When the abstraction reaction CH3 + Co(acac)2 → CH4 + Co(CH3C(O)CHC(CH2)O)(acac) (gas phase) (acac: acetylacetonate) is calculated with ωB97M-V//ωB97X-D3(BJ) (remark: this method missed its lab check on transition metals' reaction enthalpies), the H(products) − H(reactants) at 298 K is -44.7 kJ mol⁻¹, the reaction Gibbs energy ΔrG at 100 °C and 1 bar is -42.9 kJ mol⁻¹, the reaction Gibbs energy ΔrG at 200 °C and 1 bar is -42.5 kJ mol⁻¹, the reaction Gibbs energy ΔrG at 300 °C and 1 bar is -42.1 kJ mol⁻¹ and the reaction Gibbs energy ΔrG at 400 °C and 1 bar is -41.6 kJ mol⁻¹.
When the dissociation of adsorbed TaCl5 into adsorbed TaCl4 and Cl on the Ta-covered, Al-terminated Al3Ta(110) surface (17.9 Ta nm⁻²) (cell cross-section 1.4 nm^2) is calculated with harmonic transition-state theory on RPBE//rev-vdW-DF2 (remark: may be too fast, as any rise to the separated fragments isn't counted; further bonds break past the saddle), the common logarithm of the reaction probability per molecule striking the surface from the gas at 300 °C is 0.0.
We ran LAK on r2SCAN geometries on an O atom (bonded to 1 In and 3 Zn; 3.46 Å from the defect) at an O vacancy holding two H (charge 0; as two H on metals; the missing O was bonded to 1 Ga and 3 Zn; nearest metals Zn at 1.9 Å, Zn at 2.0 Å, Zn at 2.5 Å, Ga at 3.2 Å and Zn at 3.3 Å) in amorphous In-Ga-Zn oxide (In:Ga:Zn = 2:1:3) (remark: such values missed their lab check; a learned potential made the glass) and found that its C_Q(¹⁷O) is 1.19 MHz.
We ran harmonic transition-state theory on r2SCAN+rVV10//rev-vdW-DF2 on the reaction SiH3Cl* → SiH2Cl* + H* on Si-terminated PtSi(011) (axes b < a < c) precovered with 4.4 PF3 per nm² (1.58 nm² cell) (remark: the same calculation in rev-vdW-DF2 missed its lab check on clean surfaces' barriers; the layer has a lower arrangement that the search missed; counts from the reactant's rearranged layer; the search may have missed a lower arrangement of the layer; any barrier to entering the layer is left out) and found that its log10 of the reactive sticking coefficient at 300 °C, neglecting site blocking by the layer is -1.1.
When an O vacancy with 2 N in place of 2 O beside it near the interface of amorphous La2O3 on amorphous SiO2 (depth in a-La2O3 = 0.5 Å, relative to interface 1) is calculated with DFT-HSE06 (remark: one site in one model), the integrated spin density in charge state 0 is 0.00 μ_B.
We ran DFT-r2SCAN on a Ga atom (neighbours O at 1.79, 1.83 and 1.87 Å; H at 1.64 Å; nearest metal Ga at 3.04 Å; 1.64 Å from the defect) at an O vacancy holding one H (charge +1; as H on metal; the missing O was bonded to 1 In and 2 Ga; nearest metals Ga at 1.7 Å, Ga at 1.8 Å, In at 2.6 Å, Ga at 3.3 Å and In at 3.7 Å) in amorphous oxide of In and Ga in the atomic ratio 1:5 (remark: not checked against measurements; a learned potential made the glass; without the cell's charged background, about 0.2 eV higher per unit of positive charge; with the core hole its sign may differ) and found that its initial-state ΔBE(Ga 1s) vs. the Ga mean in the defect-free film is 0.30 eV and its initial-state Ga 1s core-level binding energy shift relative to the same atom in the defect-free structure is 0.52 eV.
We ran r2SCAN on r2SCAN+rVV10 geometries on one triplet O2 molecule in glassy Y2O3 (at the bottleneck of one simulation cell, centered 1.6 Å from the nearest atom of the unperturbed glass, shortest guest–host contact O···O 2.18 Å) (remark: not checked against measurements; a learned potential made the glass; bonds of the glass change; the search can miss sites where the gas takes an electron or reacts; for the intact gas, which may also react with the glass; the gas reacts beyond the saddle; counted from a lower form of the glass; the gas is partly an ion, which semilocal DFT favours; some of the gas's spin passes to the glass; one of the path's saddles is unconfirmed, so the barrier may be too low; a lower path may be missing) and found that its permeation barrier (highest point on the lowest-barrier path through the glass, relative to the free gas) is 2.82 eV and its diffusion activation energy ED (maximum along the most favourable pathway through the glass, measured from the most stable site) is 2.10 eV.
We ran ωB97M-V/SMD//B3LYP-D4 on the breaking of the Ti-O bond by HF(aq) in titanium silicate modeled as the cluster Ti(OSiH3)2(OH)-OSiH3 (3 added explicit waters, c(etchant) = 1 mol/L, via initial addition of the new group to the metal) (remark: this method missed its lab check; the metal has fewer neighbors than in many solids, so may react far more easily than its film; the metal may hold too few waters; ωB97M-V's barriers on metals are below measured ones; forms with a further bridge, which can be much lower, were left out) and found that its contribution of the gas-phase electronic energy to Δ‡G at T = 25 °C is -14.0 kJ mol⁻¹, its solvation part of ΔG_act (continuum model, T = 25 °C) is 62.7 kJ mol⁻¹, its ZPE part of the Gibbs barrier (25 °C) is -0.8 kJ mol⁻¹, its thermal enthalpy term in the activation free energy at 25 °C is -3.5 kJ mol⁻¹ and its −TΔS‡ at 25 °C is 7.3 kJ mol⁻¹.
When Cr on Al's site in α-Al2O3 in R-3c (charge -2, spin 5/2, about C3 symmetry, nucleus: O with 4 Al at 1.84 to 1.99 Å, 3.14 Å from the atom with the most spin, mean of 3 alike) is calculated with DFT-HSE06, the oxygen-17 hyperfine interaction tensor eigenvalue closest to zero is -0.74 MHz, the ¹⁷O principal hyperfine coupling constant (middle by magnitude) is -0.80 MHz, the largest-magnitude principal value of the ¹⁷O hyperfine tensor is -2.08 MHz and the core correction A1c to the ¹⁷O Fermi-contact hyperfine coupling is 0.10 MHz.
We ran HISS on Co on Ti's site in tetragonal SrTiO3 in I4/mcm (net spin 3 μB at charge 0 and 4 μB at charge -1, in a metastable form at charge 0) (remark: depends on the cell's size; may include a distortion of the host itself; from an extrapolated curve; such barriers missed their lab check, and real ones can be far lower) and found that its electron capture barrier from Marcus theory (initial charge state 0) is 0.73 eV, its classical hole capture barrier at charge -1 from the configuration coordinate diagram is 0.09 eV and its Marcus-theory energy barrier to hole capture, initial charge -1 is 0.09 eV.
We ran DFT (LDA) on Pca2₁ ZrO2 with Mg on 6.25% and W on 6.25% of the cation sites (cell relaxed to zero stress, single Zr28Mg2W2O64 SQS, lowest-energy polarization inversion path found with no imposed uniformity, 32 f.u.) (remark: not checked against measurements) and found that its energy barrier to polarisation reversal, ΔEb is 22.6 meV per formula unit.
We ran harmonic transition-state theory on RPBE//rev-vdW-DF2 on the reaction SiH3CH3* → CH3* + SiH3* on Si-terminated IrSi(011) (axes b < a < c) precovered with 8.9 CH3 per nm² (cell cross-section 1.57 nm^2) (remark: the layer rearranges into a lower form than its reference; the layer has a lower arrangement that the search missed; the barrier may be too high, as the path starts above the reactants' lowest state; counts from the reactant's rearranged layer; the top may be too high, as its layer is in a higher form than the reactant's; the barrier may be too low, as DFT didn't follow the whole path; the reactant is unbound in this method, so this means little) and found that its log10 of the forward rate constant in s⁻¹ at 200 °C is -24.7, its log10 of the forward rate constant in s⁻¹ at 300 °C is -18.2 and its log10 of the forward rate constant in s⁻¹ at 400 °C is -13.6.
We ran DFT-r2SCAN on Sn incorporated on the Ga sublattice neighboring C incorporated on the O sublattice in beta-Ga2O3 (-1 charge state, on the oxygen site coordinated by 4 Ga at 1.87 to 2.07 Å and the gallium site coordinated by 6 O at 1.94 to 2.07 Å) (remark: such values missed their lab check, which had only other elements) and found that its initial-state Ga 2p core-level binding energy shift relative to the pristine crystal for an atom 2.3 Å from the defect center is -0.87 eV, its initial-state Ga 2p core-level binding energy shift relative to the pristine crystal for an atom 2.4 Å from the defect center is -0.74 eV and its initial-state Ga 2p core-level binding energy shift relative to the pristine crystal for an atom 2.5 Å from the defect center is -0.97 eV.
When a short-circuited TaC(111)/Al0.75Y0.25N(0001)/TaC(111) capacitor with a wurtzite film and C-terminated electrodes (8 cation layers thick, ordered alloy with minority cations in zigzag chains, rock-salt TaC strained to match the film, abrupt interfaces, single domain) is calculated with r2SCAN+rVV10 (remark: not checked against measurements; the electrode is strained by up to 6.2%), the normal component of the electric field within the film (negative if directed against the polarisation) is 5.1 MV/cm.
We ran TASK on Al replacing In, plus added H, near the interface of an amorphous Al2O3 layer on amorphous In3GaZn2O8 (depth in a-Al2O3 = 0.1 Å, relative to interface 1) (remark: one site in one model; one charge is only metastable; the glass itself may hold the carrier; includes a wider rearrangement of the stack; the same calculation in HSE06 missed its lab check) and found that its Fermi level above the amorphous In3GaZn2O8 VBM at which charge states +2 and +1 have equal formation energy is -0.93 eV.
We ran rev-vdW-DF2//r2SCAN+rVV10 on the reaction NMe2* + H* → HNMe2 (ligand's removal by adsorbed hydrogen; following HNMe2 → NMe2* + H*) on W(110) surface, no adsorbates or surface termination groups (periodic surface cell, 1.13 nm²) (remark: not checked against measurements) and found that its reaction energy ΔEr to the isolated products is 2.15 eV.